First-principles data

NiPt₂Ag₅ (Cmmm, No. 65) by DFT-HSE06 => computed band gap 0.0 eV
CaScTaIr₂(100) (I4̄m2, No. 119), 6.5 Å thick film by DFT-PBEsol => computed band gap 0.0 eV
neodymium metaborate (NdB₃O₆) (C2/c, No. 15) by HSE12 => computed band gap 6.8 eV
ordered Rb₀.₅Na₀.₅PbAs(112̄0) (P3m1, No. 156), 8.5 Å thick film by DFT-r2SCAN => computed band gap 0.4 eV
HfZrAg (P4/mmm), (110) surface, 4.5 Å film by DFT-HSE06 => computed band gap 0.0 eV
YSeO₃F (P2₁/m, No. 11) by DFT-r2SCAN => computed band gap 4.4 eV
Y₃Cu₄Zn₂(010) (C2/m, No. 12), 6.4 Å thick film by DFT-HSE06 => computed band gap 0.0 eV
W₇Cr₆(101̄1) (R3̄m, No. 166), 4.1 Å thick film by HISS => computed band gap 0.0 eV
Li₂RaGeTe₄ (I4̄2m, No. 121) by DFT-r2SCAN => computed band gap 0.7 eV
Mo6Ag (Fmmm), (100) surface, 7.8 Å film by DFT-HSE06 => computed band gap 0.0 eV
LaScNi2Ga2 (P-3m1), (11-20) surface, 8.5 Å film by SG4 => computed band gap 0.0 eV
CoPt₂(101̄0) (P6̄2m, No. 189), 6.3 Å thick film by HISS => computed band gap 0.0 eV
Nb₂CuCS₂(112̄0) (P3m1, No. 156), 10.0 Å thick film by vdW-DF3-opt1 => computed band gap 0.0 eV
GdPtP(112̄0) (P6̄m2, No. 187), 4.1 Å thick film by DFT-HSE06 => computed band gap 0.0 eV
BaTiAs2O8 (P-3) by HSE12s => computed band gap 4.9 eV
SrNi2Si2 (I4/mmm), (101) surface, 11.2 Å film by DFT-HSE06 => computed band gap 0.0 eV